crystal	space group	functional	atomic volume [A^3/atom]
WMoS4	Pmmn	PET-OMat-S+D3(BJ) (machine-learned potential)	17.6
ordered Hf0.5Ti0.5O2	No. 88	PBEsol+U	10.5
WPtPd	No. 44	EAM (force field)	16.1
Co6PdPtSi8	No. 146	SevenNet-0 (machine-learned potential)	11.8
ordered Hf2.5Zr0.5Al0.5Ga0.5N	No. 8	DFT (PBE)	16.9
PdNi	C2/m	DFT (PBE)	13.3
In3PAsSb	No. 44	r2SCAN meta-GGA	29.6
Sc3Al	No. 194	DFT (PBEsol)	20.9
CdPSe3	R-3	r2SCAN+D3(BJ)	24.7
TaV3Nb2N6	No. 174	DFT (PBEsol)	10.3
Ca2As	No. 139	SevenNet-l3i5+D3(BJ) (machine-learned potential)	26.4
HfTiSiGe	Pm	DFT (PBEsol)	16.2